[r2SCAN+rVV10] Ta5Mo3AsSe15 (Cm, No. 8): magnetization M = 0.00 μB/atom
[DFT-r2SCAN] TlBaF5 (R-3, No. 148): magnetization M = 0.00 μB/atom
[DFT-HSE06] Ag2BiBr2F3 (C2/m, No. 12): magnetization M = 0.00 μB/atom
[DFT-r2SCAN] Ba3Al2P4 (Pnma): magnetization M = 0.00 μB/atom
[DFT-r2SCAN] Pr2Ni2Pb (Cmmm) (remark: 4f moments left out): magnetization M = 0.00 μB/atom
[DFT-HSE06] Ba2ZnS3 (Pnma, No. 62): magnetization M = 0.00 μB/atom
[r2SCAN+rVV10] Ta28HgTe4Se4 (I4/mmm): magnetization M = 0.00 μB/atom
[DFT-r2SCAN] NaCu3Zr2O6 (P63/mcm): magnetization M = 0.00 μB/atom
[r2SCAN+rVV10] Sc4TeSe2 (Cmcm, No. 63): magnetization M = 0.00 μB/atom
[rev-vdW-DF2] Zn7PdSb16F64 (C2/m, No. 12): magnetization M = 0.00 μB/atom
[DFT (LDA)] Ag2Hg2SiSe3S2 (P1, No. 1): magnetization M = 0.00 μB/atom
[DFT-r2SCAN] ZrInAl2 (P4/mmm, No. 123): magnetization M = 0.00 μB/atom
[DFT-r2SCAN] Ni8Cu3ZnGa2Ge5 (P1): magnetization M = 0.00 μB/atom
[DFT-r2SCAN] TiGeF6 (P1, No. 1): magnetization M = 0.00 μB/atom
[DFT-HSE06] Nb2O5 (Pmmn): magnetization M = 0.00 μB/atom
[r2SCAN+rVV10] Ir2As (Fm-3m, No. 225): magnetization M = 0.00 μB/atom
[DFT-r2SCAN] NaBa2La2Zn12 (I4/mmm, No. 139): magnetization M = 0.00 μB/atom
[r2SCAN+rVV10] SrCaTeSe (Pmmn): magnetization M = 0.00 μB/atom
[DFT-r2SCAN] CsRbF2 (Pnma): magnetization M = 0.00 μB/atom
[optB86b-vdW] ZrSe2 (P-3c1, No. 165): magnetization M = 0.00 μB/atom
[DFT-r2SCAN] Fe2PtB2 (Cmmm, No. 65): magnetization M = 0.00 μB/atom
[DFT-r2SCAN] D024 TiPd3 (P63/mmc): magnetization M = 0.00 μB/atom
[DFT-r2SCAN] KCo4Ga6 (Cmmm, No. 65): magnetization M = 0.00 μB/atom
[DFT-HSE06] Sn3N4 (I-43d, No. 220): magnetization M = 0.00 μB/atom
[DFT-r2SCAN] Cu3Sn (P63/mmc): magnetization M = 0.00 μB/atom
[rev-vdW-DF2] Cs3Li2GeAsP2 (Cm): magnetization M = 0.00 μB/atom
[DFT-r2SCAN] Ba4Ce3O9(O2) (P-1, No. 2): magnetization M = 0.00 μB/atom
[DFT-HSE06] Ge2SeS (Pmc21, No. 26): magnetization M = 0.00 μB/atom
[DFT-r2SCAN] GdUO4 (I41/amd, No. 141): magnetization M = 1.00 μB/atom
[DFT-r2SCAN] Rb2B10O14(OH)4·H2O (P-1, No. 2): magnetization M = 0.00 μB/atom
[r2SCANh] Ag47SbS24 (Amm2, No. 38): magnetization M = 0.00 μB/atom
[DFT-HSE06] Al6C3N2 (R-3m, No. 166): magnetization M = 0.00 μB/atom